DFT results

Calculations on the elementary step SiH3Cl* → SiH2Cl* + H* on the Si termination of TaSi2(10-12) at 9.2 nm⁻² Cl precoverage (1.53 nm² cell) with harmonic transition-state theory on r²SCAN+rVV10//rev-vdW-DF2 (remark: the same calculation in rev-vdW-DF2 missed its lab check on clean surfaces' barriers; the surface itself rearranges; the layer rearranges into a lower form than its reference; the layer has a lower arrangement that the search missed; the barrier may be too high, as the path starts above the reactants' lowest state; counts from the reactant's rearranged layer; the top may be too high, as its layer is in a higher form than the reactant's; may include a further rebuilding of the surface; the layer is metastable) yield a decadic logarithm of the forward rate coefficient in s⁻¹ at 200 °C of -5.8, a decadic logarithm of the forward rate coefficient in s⁻¹ at 300 °C of -2.8 and a decadic logarithm of the forward rate coefficient in s⁻¹ at 400 °C of -0.7. With r²SCAN on r²SCAN+rVV10 geometries, we obtain for reacted HfCp(NMe2)3 (turned into C11H25HfN3 (with H2 from the slab, on O)) on OH-terminated β-Ga2O3(010) with 5.8 terminal and 5.8 bridging hydroxyls per nm² (coverage 0.73 per nm²) (remark: other products may be lower) an adsorbate-induced vacuum level shift relative to the adsorbate-free surface of -0.98 eV. Calculations on the reaction H2O(g) + CH3* → OH* + CH4(g) (exchange with a surface group; the molecule's H atom bonds to the surface group's C atom, and the rest of the molecule stays on the surface) at a surface In atom on InN(0001) surface with spectator H adatoms away from the reaction site (H on three top atoms in four, a neighbouring In bears H, 1.30 nm² cell) with transition-state theory on RPBE//r²SCAN+rVV10 (remark: not checked against measurements) yield a log10(rate/s⁻¹) per free site from the gas at 1 Torr, 400 °C of -0.2, a log10(rate/s⁻¹) per free site from the gas at 1 Torr, 550 °C of 0.3, a log10(rate/s⁻¹) per free site from the gas at 1 Torr, 700 °C of 0.6, a log₁₀ of the first-order rate constant for reaction from the adsorbed state, in s⁻¹, at 400 °C of 7.4, a log₁₀ of the first-order rate constant for reaction from the adsorbed state, in s⁻¹, at 550 °C of 8.3 and a log₁₀ of the first-order rate constant for reaction from the adsorbed state, in s⁻¹, at 700 °C of 8.9. Calculations on AlEt3 adsorbed on fluorinated rutile SnO2(110), with 4.7 terminal F and 4.7 bridging F per nm² (coverage 0.78 per nm², reacted: its Al on 2 F, rearranged, and in the adsorbate 1 Al-C bond opened and 1 C-C bond formed) with RPBE-D3//r²SCAN+rVV10 (remark: not checked against measurements; electrons probably enter the slab's conduction band, so it's sensitive to the cell and method; depends on the slab's thickness; counts from the monomer, though the vapour can be largely dimers) yield a reactive adsorption energy from the gas (negative if exothermic) of -4.69 eV. With RPBE//rev-vdW-DF2, we obtain for the reaction Al(CH3)2Cl* → Al(CH3)Cl* + CH3* on Al-terminated γ-TiAl(110) precovered with 3.7 CH3CH(CH3)O per nm² (1.37 nm² cell) (remark: an adsorbed state may be short-lived; the layer rearranges into a higher form than its reference, and a lower one may exist; the search may have missed a lower arrangement of the layer; no saddle, as the path falls straight to the products; the reactant is unbound in this method, so this means little) an Ea along the proposed path (from the adsorbed reactant) of 1.29 eV. Calculations on the (Zr_Si–Zr_Si) defect complex in α-quartz O2Si (space group #154) (net spin 0 μB at charge 0 and 1 μB at charge -1, in a metastable form at charge 0) with HSE06 (remark: the same atoms are lower as another defect; the pair isn't bound at some charges; such barriers missed their lab check, and real ones can be far lower) yield a classical electron-capture energy barrier from the crossing of the configuration-coordinate curves, initial charge 0 of 0.16 eV. Calculations on an adsorbed H atom on the Si-terminated Mo3Si(110) surface precovered with 6.7 I atoms/nm² (1.35 nm² cell) with rev-vdW-DF2 yield a q_ads (Bader) of -0.36 e, a work-function difference between the surface with and without the adsorbate of 0.00 eV and a maximum harmonic vibrational wavenumber of the adsorbate of 1288 1/cm. Calculations on perovskite CaTiO3 with 1 Ga for Ti and 1 Ta for Ti in 8 formula units (lowest arrangement found, stress-free, space group P1, pseudocubic axes a ≤ b ≤ c) with LDA (remark: not checked against measurements; the cell is polar, so this may be a frozen ferroelectric's response; includes local shifts around the defects) yield an ionic polarization P_ion (nominal charges) of 1.4 μC/cm². Calculations on an O atom (bonded to W, and to 3 Mo of the surface) of intact adsorbed WOCl4 on bare Mo(110) surface (coverage 0.89 per nm²) with PBEsol ΔSCF on r²SCAN+rVV10 geometries (remark: its lab check passed, but had no case like this; partly dissociated, with a bond stretched by over 18%; at best metastable, as a reacted form is lower) yield an O 1s binding energy (referenced to the Fermi level, calibrated to one measured line) of 531.12 eV. Calculations on an O atom (bonded to 3 In and 1 Ga at 2.04 to 2.27 Å) in amorphous In-Ga-O with In:Ga = 3:1 (defect-free, quenched sample 5) with LAK on r²SCAN geometries (remark: such values missed their lab check; a learned potential made the glass; the sign means little, as η is near 1) yield a C_Q(¹⁷O) of 2.00 MHz. With ωB97M-V/SMD//B3LYP-D4, we obtain for aqueous HCl-assisted H2O2 oxidation of the Ge-H bond of GeH2(SiH3)-H, a cluster model for SiGe (3 further explicit waters, etchant at 1 mol/L, its parts already together, one-step oxidation) (remark: this method missed its lab check) a reactant complex (RC) electronic energy relative to infinitely separated reactants of -17.2 kJ/mol and a relative electronic energy of the product complex (separated reactants set to zero) of -405.9 kJ/mol. Calculations on BMe3 adsorbed on Si(111), with one H on each top Si atom (coverage 0.87 per nm², intact) with HSE06-D3//r²SCAN+rVV10 (remark: not checked against measurements) yield an adsorption energy (negative if bound) of -0.34 eV. With HSE06, we obtain for interstitial Ag in ferroelectric LiNbO3 (space group R3c) (remark: a lower state may be missing; a less sure level; a charge may not be stable; the guest may have taken a host atom's site; this method missed its lab check on levels) a luminescence band width at 300 K for capture of an electron by the defect with charge +2 of 0.74 eV. With HISS, we obtain for the (Sn_Ga–Li_Zn) defect complex in GaInO4Zn (space group #10) (with its cations ordered, net spin 1 μB at charge +1 and 0 μB at charge 0) (remark: from an extrapolated curve; such barriers missed their lab check, and real ones can be far lower) a nonradiative electron capture barrier in the Marcus approximation, charge state +1 before capture of 0.74 eV, a classical hole-capture energy barrier from the crossing of the configuration-coordinate curves, initial charge 0 of 0.06 eV and a ΔEb for h⁺ capture (Marcus), initial charge state 0 of 0.07 eV. Calculations on one Re atom on free-standing monolayer 1T-PtS2 with one S vacancy in the upper face (at the transition state for passing through) with r²SCAN+rVV10 (remark: the saddle is unconfirmed) yield an out-of-plane position relative to the sheet centre plane of -3.31 Å, a Bader charge on the Re atom of 0.52 e, a Hirshfeld moment on Re of 3.50 μ_B, a M_tot of 3 μ_B, a closest Re–S distance of 2.12 Å and a sheet distortion energy (E_dist) of 0.06 eV. Calculations on the band of the bend of OH bonded to three La (the highest in wavenumber of 4 such; one mode per cell) at the reacting site before the step O-H* + O-HfCl3* → (O)2HfCl2* + HCl (earlier: HfCl4 binds at O-H and loses Cl as HCl) on hydroxylated hexagonal La2O3(0001), with 10.0 OH per nm² (1.2 nm² cell) with PBEsol (remark: not checked against measurements; one of several forms of this termination; rough, from few k-points) yield an in-plane infrared intensity Ix + Iy per cell of 130 km/mol. With r2SCAN, we obtain for a Ga atom (bonded to 4 O and 1 H; to 5 O without the defect; 1.89 Å from the defect) at an O vacancy holding one H (charge +1; as H on metal; the missing O was bonded to 1 In and 2 Ga; nearest metals Ga at 1.8 Å, Ga at 1.9 Å, In at 2.1 Å, Ga at 3.0 Å and Ga at 3.3 Å) in amorphous In-Ga-O with In:Ga = 1:2 (remark: such values missed their lab check; a learned potential made the glass) a C_Q (e²qQ/h) of ⁷¹Ga of -18.0 MHz and a quadrupolar asymmetry parameter ηQ of 0.70. With optB86b-vdW on r²SCAN geometries, we obtain for interstitial silver (Ag_i) diffusion in NV2 (space group #162) (remark: not checked against measurements) a migration energy in the (001) plane of 1.57 eV, a barrier to long-range 3D migration of 3.04 eV and a transition-state solution energy of Ag, highest saddle, vs. elemental bulk Ag of 8.25 eV. Calculations on an O atom (bonded to 2 In, 1 Ga and 1 Zn; 3.87 Å from the defect) at an O vacancy with one H 2.1 Å away (charge -1; as H on metal; the missing O was bonded to 2 In and 1 Ga; the metals nearest to the vacant site are Ga at 1.5 Å, In at 1.7 Å, In at 2.3 Å, Ga at 3.8 Å and In at 3.9 Å) in amorphous multicomponent oxide with In, Ga and Zn cations in a mole ratio of 2:1:1 with r2SCAN (remark: such values missed their lab check; a learned potential made the glass; metals trap two of the electrons, and in HSE06 such forms are almost never as stable as charge +1) yield a C_Q(¹⁷O) of 2.19 MHz and a quadrupolar asymmetry parameter ηQ of 0.24. With r²SCAN+rVV10, we obtain for CH4 adsorbed on GaN(10-10), with one NH2 on each top Ga and one H on each top N (coverage 1.01 per nm², intact) a substrate deformation energy E_def,sub of 0.00 eV, an E(adsorbate in adsorbed geometry) − E(relaxed free adsorbate) of 0.00 eV, a ΔE_int of the deformed adsorbate and slab of -0.17 eV, a non-local dispersion part of the adsorption energy of -0.11 eV, an adsorption ΔZPE of 0.03 eV and a maximum harmonic frequency of the adsorbate of 3138 1/cm. Calculations on the Ce_Si defect in β-N4Si3 with HSE06 (remark: less sure for a partly filled d or f shell; the host's gap may be too narrow; not checked against measurements) yield a (-1/-2) level relative to the valence band maximum of 5.37 eV and a (-1/-2) level's depth below the conduction band minimum of 0.39 eV. Calculations on O2 on Ge(111) terminated by one Cl atom per surface Ge atom (coverage 0.80 per nm², intact) with ωB97M-V//r²SCAN+rVV10 (remark: not checked against measurements) yield an adsorption energy (negative if bound) of -0.08 eV. Calculations on the band of the Al-O stretch of OH bonded to Al (mixed with the bend of OH bonded to Al; 3 modes per cell) at the reacting site before the step O-H* + SiMe3(NMe2) → O-SiMe3* + HNMe2 on (OH + H)/AlN(10-10) at full coverage (one OH atop each surface Al, one H atop each surface N) (0.9 nm² cell) with r²SCAN+rVV10 yield an average length of the bonds undergoing the stretching vibration of 1.735 Å, a longitudinal interatomic force constant (Cartesian IFC) of the bond of 19.3 eV/Å² and a portion of the band attributable to the stated motion of 70 %. With LAK on r²SCAN geometries, we obtain for an O atom (bonded to 1 In and 2 Ga at 1.83 to 2.09 Å) in amorphous In-Ga-O with In:Ga = 1:5 (defect-free, quenched sample 6) (remark: such values missed their lab check; a learned potential made the glass) a C_Q(¹⁷O) of 4.86 MHz.